First-principles data

YRuGa5 (P4/mmm), silver at the ruthenium position (AgRu), 1 in 4; DFT-r2SCAN; near-Fermi-level density of states (DOS, window half-width ≈ 0.4 eV) 0.304 states/eV per atom
Sr2TeBr2 (R-3m), two-dimensional crystal, 1 layer; DFT-r2SCAN; calculated electronic band gap 3.36 eV
Nb14VSn (P4/mmm); optB86b-vdW; near-Fermi-level density of states (DOS, window half-width ≈ 0.4 eV) 1.182 states/eV per atom
Ca2Pd2Cu (Immm), neutral Pd-on-Cu antisite, 30-atom cell, from the pure elements; DFT-r2SCAN; formation energy E_f -0.55 eV
Cd3Se2Te (Imm2); bond-order (force field); V/N 29.5 A^3/atom
TiPdNiAl (F-43m); DFT-HSE06 (remark: doubtful: it includes the strain energy of another functional's geometry); formation energy per atom -0.73 eV/atom
Co3GaAl2Zn (C2/m); DFT-r2SCAN (remark: doubtful); near-Fermi-level density of states (DOS, window half-width ≈ 0.4 eV) 0.385 states/eV per atom; degree of spin polarisation around EF -3.53 %; largest local spin magnetic moment μ_spin 0.739 μB
Ti2SiMoC4 (P3m1); DFT-HSE06; near-Fermi-level density of states (DOS, window half-width ≈ 0.4 eV) 0.277 states/eV per atom
TiNiGe, slab cut parallel to the (110) plane, about 8 Å thick (on the ordered crystal's own axes), with Si for the outermost Ge; optB86b-vdW; ionization potential 4.19 eV
Zr2Rh2In (P4/mbm); DFT-PBEsol; formation energy per atom -0.72 eV/atom
Na2CaSnBr6 (R3), magnesium at the sodium position (MgNa) (site 2 of 2), 1 in 6; DFT-r2SCAN; calculated widest DOS gap near the Fermi level EF 2.142 eV; calculated highest occupied to lowest unoccupied eigenvalue gap 1.269 eV
SnGe3C2 (P3m1), neutral carbon vacancy defect (VC) (next to 1 Ge and 3 Sn), 24-atom cell; WC; near-Fermi-level density of states (DOS, window half-width ≈ 0.4 eV) 0.233 states/eV per atom